DFT results

Q: What does DFT (r2SCAN) give for MgFeRh4Al2 (P4/mmm)?
A: The calculated bandgap energy is 0.00 eV.

Task: estimate the GW (G₀W₀@r2SCAN) result for alpha-MgSO$_4$.
Answer: calculated bandgap energy 9.73 eV

Q: What does hybrid DFT (HSE06) give for Hg$_3$PaS$_2$Cl$_6$ (C2/m)?
A: The calculated bandgap energy is 1.05 eV.

Task: estimate the DFT (r2SCAN) result for La$_3$NiIr$_2$Sn$_3$ (P$\bar{6}$2m).
Answer: calculated bandgap energy 0.00 eV

Task: estimate the r2SCAN+U result for BiCo$_2$O$_6$ (P$\bar{3}$1m).
Answer: calculated bandgap energy 0.00 eV

Task: estimate the hybrid DFT (HSE06) result for CsUTaO$_6$ (Imma).
Answer: calculated bandgap energy 3.58 eV

Q: What does GW (G₀W₀@r2SCAN) give for Sr$_2$CrN$_3$ (P$\bar{1}$)?
A: The calculated bandgap energy is 1.67 eV.

Task: estimate the hybrid DFT (HSE06) result for Cu$_4$CoS$_4$ (I$\bar{4}$2m).
Answer: calculated bandgap energy 0.13 eV

Task: estimate the DFT (r2SCAN) result for SrMg$_2$Au$_4$ (I4/mmm).
Answer: calculated bandgap energy 0.00 eV

Task: estimate the hybrid DFT (HSE06) result for Na$_3$Li$_2$AtO$_6$ (C2/m).
Answer: calculated bandgap energy 2.87 eV

Q: What does hybrid DFT (HSE06) give for Ca2ZrTiAs4 (P2/m)?
A: The calculated bandgap energy is 0.00 eV.

Q: What does hybrid DFT (HSE06) give for LiGd$_4$CuO$_8$ (Cmmm)?
A: The calculated bandgap energy is 1.94 eV.